Calculated properties

crystal; space group; method; largest atom-resolved magnetic moment [μ_B]; μ0M [T]; absolute value of the spin polarization at EF [%]; E(lowest non-FM order) − E(FM) [meV per magnetic atom]
Bi5Ir2O12; C2/m, monoclinic; r²SCAN; 0.25; 0.00; 0.00; -6